First-principles data

Na3Ni4O10 (Cm); DFT-r2SCAN (remark: the magnetic order is undecided); magnetic moment: 0.18 Bohr magnetons per atom
Mo2NbO8 (Cm); r2SCAN+U; magnetic moment: 0.00 Bohr magnetons per atom
orthorhombic vanadium pentoxide (Pmmn); r2SCAN+D3; magnetic moment: 0.00 Bohr magnetons per atom
Fe4Li2S7 (P1); DFT-PBEsol; magnetic moment: 0.00 Bohr magnetons per atom
Pb(OH)2 (Aea2); r2SCAN+rVV10; magnetic moment: 0.00 Bohr magnetons per atom
Y2LuO4I (P4/mmm); DFT-HSE06; magnetic moment: 0.00 Bohr magnetons per atom
OsMnO4 (P2/c); r2SCAN+U; magnetic moment: 0.50 Bohr magnetons per atom
Hg4O2BrF (P1); r2SCAN+rVV10; magnetic moment: 0.00 Bohr magnetons per atom
LiEuF3 (P63/m); DFT-r2SCAN; magnetic moment: 1.40 Bohr magnetons per atom
ZrPbO4 (I4_1/a); DFT-r2SCAN; magnetic moment: 0.00 Bohr magnetons per atom
Ni2CaSi3 (I4/mmm); DFT-r2SCAN; magnetic moment: 0.00 Bohr magnetons per atom
arsenic trifluoride (P31c); r2SCAN+D4; magnetic moment: 0.00 Bohr magnetons per atom
AgCs2Cl4 (Cmmm); HSEsol; magnetic moment: 0.00 Bohr magnetons per atom
PtBaSb (P-6m2); r2SCAN+rVV10; magnetic moment: 0.00 Bohr magnetons per atom
K4MnPd3F12 (P-1); DFT-HSE06; magnetic moment: 0.55 Bohr magnetons per atom
CdAl2Se4 (Amm2); HSEsol; magnetic moment: 0.00 Bohr magnetons per atom
In3Gd (Pm-3m); DFT-r2SCAN; magnetic moment: 0.00 Bohr magnetons per atom
MoCrCs2S4 (C2); DFT-r2SCAN; magnetic moment: 0.00 Bohr magnetons per atom
Ni20Np3B6 (Fm-3m); DFT-r2SCAN (remark: the magnetic order is undecided); magnetic moment: 0.34 Bohr magnetons per atom
Na2CaC (Fm-3m); r2SCAN+rVV10; magnetic moment: 0.00 Bohr magnetons per atom
Sn2Cu2Ca (C2/m); DFT-r2SCAN; magnetic moment: 0.00 Bohr magnetons per atom
chromium tetrafluoride (P4_2/mnm); DFT-PBE; magnetic moment: 0.00 Bohr magnetons per atom
GaTeF7 (P1); r2SCAN+rVV10; magnetic moment: 0.00 Bohr magnetons per atom
FeO3 (Pm-3m); r2SCAN+U; magnetic moment: 1.35 Bohr magnetons per atom
MnLiKTe2 (I-4m2); r2SCAN+rVV10; magnetic moment: 0.00 Bohr magnetons per atom
BeRe2Si3 (C2); DFT-r2SCAN; magnetic moment: 0.00 Bohr magnetons per atom
BiLiP2O7 (C2); DFT-r2SCAN; magnetic moment: 0.00 Bohr magnetons per atom
K2FeH7 (Imm2); DFT-r2SCAN (remark: the magnetic order is undecided); magnetic moment: 0.00 Bohr magnetons per atom
CrCaRbF5 (Pmmm); r2SCAN+U+rVV10; magnetic moment: 0.00 Bohr magnetons per atom
Sn2Cu2Gd (P4/nmm); DFT-r2SCAN; magnetic moment: 0.00 Bohr magnetons per atom
Hg2ZrGeTe (P4/nmm); DFT-r2SCAN; magnetic moment: 0.00 Bohr magnetons per atom
lutetium scandate (Pnma); DFT-PBE; magnetic moment: 0.00 Bohr magnetons per atom